At the BLYP level, a Hf dopant on a Ti site (Hf_{Ti}) (next to 10 Si) in monoclinic Ti4GeSi7 in C2, no. 5 (25% Hf doping) shows a D(E) averaged from about 0.4 eV below to about 0.4 eV above E_F of 0.364 states/eV per atom.